DFT results

compound & system & method & remark & percentage contribution of bismuth to the conduction band minimum (CBM) [%] & CB edge exchange splitting (minority spin minus majority spin) [eV] \\
\hline
Bi-doped 4H-SiC (P6₃mc, 1.56% of Si sites substituted, 7.6×10²⁰ cm⁻³) & ordered array of neutral impurities on quasi-cubic (k) sites, 4 nearest-neighbor C, pure host's r2SCAN lattice, local symmetry 3m, spin-orbit coupling neglected & HSE06 on r2SCAN geometries & not checked against measurements; another form is close in energy, and other methods may prefer it & 2.4 & 0.011 \\